First-principles data

Task: estimate the HSE06 result for the (11-20) surface of wurtzite HgS (P63mc) (10.4 Å film) (remark: doubtful: the cells may differ in a second way, such as a distortion that only some of them made, so their differences needn't come from the stated change).
Answer: E<sub>vac</sub> − E<sub>VBM</sub> 5.95 eV
Experimentally, HgS (phase not stated) has an ionisation energy of 5.9 eV (photoelectric threshold).